Computed values

At the PBEsol level, Zr$_4$TiSn$_3$O$_{16}$ in Pmm2 (remark: doubtful: the cell and its end members may not have kept one structure) shows a mixing energy relative to ZrTiO$_4$ and ZrSnO$_4$ in the Pmma structure of 1.937 meV atom⁻¹.